First-principles data

| Compound | System | Theory | Remark | Energy relative to the zinc blende structure [meV/atom] |
|---|---|---|---|---|
| NaCl-type magnesium telluride | started as rocksalt | RPBE | doubtful: it includes the strain energy of another functional's geometry | 76.26 |
| wurtzite cadmium(II) sulfide | - | PBEsol+D3(BJ) | - | -0.91 |